1. WF6 adsorbed on fluorinated monoclinic ZrO2(001), with 7.5 bridging F per nm², coverage 0.93 per nm², intact: r²SCAN+rVV10 net charge of the adsorbed species by Bader partitioning -0.30 e, change in vacuum level on adsorption 0.39 eV
2. wurtzite gallium(III) nitride (P6₃mc, no. 186), (Li_Ga + Hᵢ) complex, charge 0, spin 1/2, about Cs symmetry, nucleus: Ga with 4 N at 1.93 to 1.98 Å and 1 Li at 2.69 Å, 1.98 Å from the atom with the most spin: HSE06 (remark: the isotropic part lacks core polarization) isotropic hf interaction constant a of ⁶⁹Ga -94.3 MHz, ⁶⁹Ga anisotropic hyperfine parameter b (A∥ = a + 2b) 2.63 MHz
3. amorphous phase of In-Ga-Zn-O with 2:3:1 cation stoichiometry, In atom (bonded to 6 O; 3.91 Å from the defect) at interstitial H (charge -1; as a hydroxyl; nearest metals Zn at 2.2 Å, In at 2.4 Å, In at 2.6 Å, In at 2.8 Å and Ga at 3.3 Å): HSE06 on r²SCAN geometries (remark: such values missed their lab check, which had only other elements; a learned potential made the glass; metals trap two of the electrons, and in HSE06 such forms are almost never as stable as charge +1) ¹¹⁵In NMR quadrupolar coupling parameter C_Q -163 MHz
4. diffusion of the pair of substitutional Cl and a vacancy on Si sites along the (211) twin boundary in C11b WSi2: r2SCAN (remark: not checked against measurements) activation energy for migration along [12̄0] 2.63 eV, activation energy for migration along [215̄] 2.63 eV, migration barrier along the easiest direction, referenced to bulk 1.07 eV